Computed values

hydroxylated α-cristobalite SiO₂(101) (single silanols, 4.9 OH/nm²), those unreacted O-H bonds that were held in place (4 per cell) around the step Zn-O-H* + Hf(NMe2)4 → Zn-O-Hf(NMe2)3* + HNMe2 (earlier: ZnMe2 binds at O-H and loses Me as CH4, then H2O replaces the grafted group's Me with OH, releasing CH4), 1.6 nm² cell / finite-field PBEsol (remark: not checked against measurements; the product may have lower forms; each bond is taken as a local mode) / total IR intensity of their stretching modes after the reaction step (electric field normal to the surface): 12 km/mol
monoclinic HfO2 in P21/c, In on Hf's site next to Sc on Hf's site, charge -1, spin 1/2, about C1 symmetry, nucleus: O with 1 Hf at 2.10 Å, 1 Sc at 2.10 Å, 1 In at 2.40 Å and 1 O at 2.40 Å, with the most spin / DD-PBE0 on HSE06 geometries (remark: a lower, rearranged state exists) / ¹⁷O isotropic hyperfine coupling constant: -43.1 MHz / anisotropic ¹⁷O hyperfine coupling constant b (A∥ = a + 2b): -107 MHz / ¹⁷O quadrupole coupling constant: -13.2 MHz / spin density integrated over the atom's Voronoi cell: 0.702 electrons
Si(100)-(2×1):H with one H per dimer atom, etch step (*Si)2(*SiH)Si(OCH3) + HCl(g) → (*Si)2SiCl(OCH3) + *SiH2 (HCl breaking the Si-Si dimer bond), 1.18 nm² cell / transition-state theory on HSE06-D3(BJ)//r2SCAN+rVV10 with a ωB97M-V cluster correction (remark: r2SCAN+rVV10 missed its lab check on barriers) / log₁₀ of the barrier-crossing rate (s⁻¹ per free site) from the gas phase at 25 °C and 1 Torr: -16.8 / log₁₀ of the barrier-crossing rate (s⁻¹ per free site) from the gas phase at 250 °C and 1 Torr: -8.3 / log₁₀ of the barrier-crossing rate (s⁻¹ per free site) from the gas phase at 600 °C and 1 Torr: -3.6 / log₁₀ of the surface reaction rate constant k (s⁻¹) from the adsorbed state at 25 °C: -11.9 / log₁₀ of the surface reaction rate constant k (s⁻¹) from the adsorbed state at 250 °C: -1.4 / log₁₀ of the surface reaction rate constant k (s⁻¹) from the adsorbed state at 600 °C: 4.2
gaseous SnMe(vinyl), name: methyl(vinyl)tin / binary-encounter-Bethe (BEB) theory on G0W0 levels//ωB97X-D3(BJ) (remark: this method missed its lab check) / peak total electron-impact ionisation cross-section: 13.5 Å²
SiO2 on Si(001), O atom (bonded to 2 Si at 1.64 to 1.65 Å with an angle of 136°; 3.5 Å from the defect's centre; 0.2 Å into the amorphous SiO2 from the interface) at a Si dangling bond (backed by three Si, a centre of the Pb family) (charge -1; 0.8 Å into the Si from the interface) in a stack / r2SCAN ΔSCF on HSE06 geometries (remark: atoms' shifts narrowly missed their lab check; one small model of the interface) / O 1s core-level shift with respect to the mean binding energy in the interior of a-SiO₂ without the defect: -1.67 eV
Sn–O bond cleavage in Sn(OH)₃-OSn(OH)₃ (a cluster model of SnO₂) by H₂O₂ in aqueous solution with the reagent's O–O bond left intact, 3 further explicit waters, etchant at 1 mol/L, an alternative to the lowest path found, a path on which the metal first binds the new group / r2SCAN-D4/SMD//B3LYP-D4 (remark: this method missed its lab check; rough, as a constrained structure stands in for a saddle; the metal has fewer neighbors than in many solids, so may react far more easily than its film; the metal may hold too few waters; ωB97M-V's barriers on metals are below measured ones; forms with a further bridge, which can be much lower, were left out) / Gibbs free energy barrier at 25 °C (largest rise from the reactants or any preceding minimum): 45.4 kJ/mol
XeF₂ on the 2×1 Ge(100) surface, each dimer half OH- and half H-terminated, with the OH ends all on one side of the row, coverage 0.78 per nm², reacted: split into Xe (unbound) and 2 × F (on Ge), 2 Xe-F bonds opened / RPBE-D3//r2SCAN+rVV10 (remark: not checked against measurements; other products may be lower) / adsorption energy with surface reaction, referenced to the gas-phase molecule (exothermic negative): -5.01 eV
cleavage of the Si–Si bond in the Si cluster model SiF₃-SiH(SiH₃)₂ by aqueous F⁻, 3 further explicit waters, etchant at 1 mol/L, associative path / DLPNO-CCSD(T)/CBS//B3LYP-D4 plus ωB97M-V/SMD solvation (remark: this method missed its lab check; the change with temperature is unreliable) / log₁₀(k_TST/s⁻¹) per bond (80 °C, [etchant] = 1 M): 3.6
RuAl (ruthenium aluminide) in Pm3̄m, disorder due to antisite defects, long-range order parameter 0.91, where 1 is ordered and 0 random, begun with parallel moments / PBEsol / d_min(Al–Al): 2.60 angstrom / closest Al···Ru contact: 2.45 angstrom / d_min(Ru–Ru): 2.49 angstrom
amorphous In-Ga-Zn-O (In:Ga:Zn = 1:3:2), O atom (of a hydroxyl; neighbours Zn at 2.00 Å (which has 4 O), Ga at 2.14 Å (5 O), In at 2.46 Å (6 O); H at 0.970 Å; 0.97 Å from the defect) at interstitial H (charge -1; as a hydroxyl; nearest metals Zn at 2.7 Å, Ga at 2.7 Å, Ga at 2.9 Å, In at 2.9 Å and Ga at 3.2 Å) / r2SCAN (remark: not checked against measurements; a learned potential made the glass; metals trap two of the electrons, and in HSE06 such forms are almost never as stable as charge +1; without the cell's charged background, about 0.2 eV higher per unit of positive charge; with the core hole its sign may differ) / initial-state O 1s binding energy relative to the average for oxygen in the defect-free film: 0.50 eV / change in the atom's initial-state O 1s binding energy on introducing the defect: 0.49 eV
adsorbate-free (100) surface of Si₀.₅Ge₀.₅ with p(2×2)-ordered tilted dimers, C atom (bonded to 3 C and Ru) of intact adsorbed Ru(EtCp)2, coverage 0.82 per nm² / r2SCAN ΔSCF on r2SCAN+rVV10 geometries (remark: not checked against measurements; one random arrangement of the alloy; partly dissociated, with a bond stretched by over 18%) / initial-state part of the C 1s shift (relative to C bonded to 3 C and Ru in gaseous Ru(EtCp)2): 1.84 eV
zircon-type hafnium silicate, Kᵢ defect / r2SCAN (remark: this charge state isn't settled) / Bader charge of the K atom in charge state -3: 0.70 e
amorphous In-Ga-Zn-O (In:Ga:Zn = 4:1:1), O atom (of a hydroxyl; neighbours In at 2.09 Å (which has 5 O), In at 2.28 Å (6 O), In at 2.41 Å (6 O); H at 0.972 Å; 0.97 Å from the defect) at interstitial H (charge +1; as a hydroxyl; nearest metals In at 2.5 Å, In at 2.5 Å, In at 2.8 Å, In at 3.0 Å and In at 3.3 Å), 1 eV broadening, energy scale calibrated to ZnO's measured peak / r2SCAN with a full core hole (remark: not checked against measurements; a learned potential made the glass) / maximum cross-section σ_max of the 1st of 3 O K-edge absorption peaks: 1.46 Mb / O K-edge XAS peak cross-section (peak 2 of 3): 0.74 Mb / oxygen K-edge X-ray absorption cross section at peak 3 of 3: 0.72 Mb
β-Si3N4 in P63/m, C on Si's site next to a vacancy of N, on the N site with 3 Si neighbours at a mean 1.74 Å, net spin 1 μB at charge 0 and 0 μB at charge -1, in a metastable form at charge 0 / DD-r2SCAN / mass-weighted lattice relaxation ΔQ between the 0 and -1 charge states: 1.24 amu^½ Å / maximum atomic displacement between charge states 0 and -1: 0.25 angstrom
cubic diamond (carbon), Y_C defect, charge +1 / r2SCAN (remark: rough, as its electronic state depends on the k-points; rough, as a distortion around the defect is nearly unstable; its structure depends on the supercell's size) / on-site IFC of Y (softest axis): 21.1 eV/Å² / Y self-force constant in the principal direction of intermediate stiffness: 22.3 eV/Å² / largest eigenvalue of the on-site force-constant matrix of Y: 61.7 eV/Å²
Ni(CO)₄(ads) → Ni(CO)₃(ads) + CO(ads) on mixed-terminated (Al/Ni) NiAl(110) / r2SCAN+rVV10//rev-vdW-DF2 (remark: this method puts whole depositions too far uphill) / energy change of the surface reaction, each species adsorbed on its own: -0.44 eV
MoP in P-6m2, Na on Mo's site / r2SCAN (remark: not checked against measurements) / heat of solution of sodium (references: bulk Na and bulk Mo): 2.46 eV
amorphous In-Zn oxide (In:Zn = 5:1), O atom (neighbours In at 2.17 Å (which has 6 O), In at 2.18 Å (4 O), In at 2.21 Å (6 O), In at 2.25 Å (5 O); 2.41 Å from the defect) at an O vacancy (charge 0; the missing O was bonded to 4 In; nearest metals In at 1.9 Å, In at 1.9 Å, In at 2.3 Å, In at 2.4 Å and In at 3.8 Å) / r2SCAN (remark: such values missed their lab check; a learned potential made the glass; it may ionize in a larger cell) / ¹⁷O quadrupolar coupling constant C_Q: 1.68 MHz / asymmetry parameter η of the electric field gradient tensor: 0.53
amorphous In-Ga oxide (In:Ga = 3:1), In atom (bonded to 5 O at 2.03 to 2.26 Å), defect-free, quenched sample 6 / LAK on r2SCAN geometries (remark: such values missed their lab check, which had only other elements; a learned potential made the glass) / indium-115 quadrupolar coupling C_Q: -256 MHz
TiSi₂O₆ (amorphous), one NH3 molecule, at one cell's lowest site, centred 2.26 Å from the nearest atom of the undisturbed glass, closest contact H to O 1.79 Å / r2SCAN+rVV10 (remark: not checked against measurements; a learned potential made the glass; bonds of the glass change) / insertion energy (from the gas phase, negative when bound): -1.67 eV / vibrational zero-point contribution to the solution energy E_sol: 0.14 eV
a-Ga₂O₃, O atom (bonded to 3 Ga at 1.84 to 2.00 Å), defect-free, quenched sample 7 / LAK on r2SCAN geometries (remark: such values missed their lab check; a learned potential made the glass) / ¹⁷O quadrupolar coupling constant C_Q: 5.55 MHz
HfZrO₄ (HZO) in Pc, (Y_Zr + V_O) complex, on the O site with 1 Hf + 2 Zr neighbours at a mean 2.11 Å, net spin 0 μB at charge +1 and 1 μB at charge 0 / HSE06 (remark: the host also self-traps holes; such values missed their lab check) / emission FWHM at 0 K for hole capture in charge state 0: 0.51 eV
monoclinic zirconia, Cr_Zr defect, charge 0, spin 1, about C1 symmetry, nucleus: O with 1 Cr at 1.88 Å and 2 Zr at 2.08 Å, 1.88 Å from the atom with the most spin / r2SCAN on HSE06 geometries / ¹⁷O quadrupole coupling constant: -3.23 MHz / spin density integrated over the atom's Voronoi cell: 0.035 electrons
elementary step N₂H₄* → NH₂NH* + H* on Rh(111) precovered with 1.3 cyclopentadienyl groups per nm², 1.57 nm² cell / harmonic transition-state theory on r2SCAN+rVV10//rev-vdW-DF2 (remark: the same calculation in rev-vdW-DF2 missed its lab check on clean surfaces' barriers; any barrier to entering the layer is left out; the slab's lower magnetic state isn't used) / base-10 logarithm of the reaction probability per incident gas molecule at 300 °C, if not blocked by the layer: 0.0
amorphous HfO2 on amorphous InGa3Zn2O8, O atom (bonded to 4 Hf at 2.05 to 2.80 Å; 3.6 Å from the defect's centre; 3.4 Å into the amorphous HfO2 from the interface) at an O vacancy with added 2 F (charge 0; 0.2 Å into the amorphous HfO2 from the interface) in a stack / HSE06 ΔSCF (remark: atoms' shifts narrowly missed their lab check; one small model of the interface; includes a wider rearrangement of the stack; a lower structure may be missing) / O 1s core-level shift with respect to the mean binding energy in the interior of a-HfO₂ without the defect: -0.38 eV
gaseous Si(OMe)3(dmp), name: (3-dimethylaminopropyl)trimethoxysilane / ωB97M-V without VV10//ωB97X-D3(BJ) / net dipole moment: 0.39 D
4H-silicon carbide, Rh_Si defect, 4H polytype, charge 0, spin 1/2, on the hexagonal site of Si, about Cs symmetry, nucleus: Si with 4 C at 1.84 to 1.89 Å, 3.12 Å from the atom with the most spin, mean of 2 alike / DD-PBE0 on HSE06 geometries / spin density integrated over the atom's Voronoi cell: 0.012 electrons
rhombohedral lanthanum aluminate in R3̄c, Ag_Al defect / HSE06 / nearest-neighbor Ag-O distance (charge state +2): 1.94 angstrom / silver displacement from the lattice site in the +2 charge state: 0.00 angstrom / nearest-neighbor Ag-O distance (charge state +1): 1.95 angstrom / silver displacement from the lattice site in the +1 charge state: 0.00 angstrom / nearest-neighbor Ag-O distance (charge state 0): 2.06 angstrom / silver displacement from the lattice site in the 0 charge state: 0.00 angstrom
Ga on Pd's site in amorphous Pd80Si20, mean over sites / PBEsol on r2SCAN geometries (remark: not checked against measurements; a learned potential made the glass; some hops end in hardly any well; only 1 site gave a value; sites were chosen for an easy hop of the host's atom) / ΔE‡ for the hop into a neighboring Pd vacancy: 0.18 eV
alpha-Al2O3 in R-3c, Ga on Al's site next to Ge on Al's site, charge 0, spin 1/2, about C3 symmetry, nucleus: Ge with 6 O at 1.97 to 2.12 Å, part of the defect and with the most spin / DD-PBE0 on HSE06 geometries (remark: this charge is never the stable one) / ⁷³Ge NQCC (eQV_zz/h): -13.0 MHz / spin density integrated over the atom's Voronoi cell: 0.396 electrons
Al monomer at a close-packed step on Ag(100) / r2SCAN+rVV10 (remark: this method missed its lab check on metal adatoms) / Ead at the lower side of the step edge (isolated-atom reference, negative = stable): -3.589 eV
surface reaction Nb(CH₃)₃Cl₂* → Nb(CH₃)₃Cl* + Cl* on silicon-terminated NbSi₂(101̄2) precovered with 3.3 N(CH₃)₂/nm², 1.53 nm² cell / RPBE//rev-vdW-DF2 (remark: the layer rearranges into a higher form than its reference, and a lower one may exist; the surface itself rearranges; the search may have missed a lower arrangement of the layer; the reactant is unbound in this method, so this means little) / Ea from the adsorbed reactant: 0.06 eV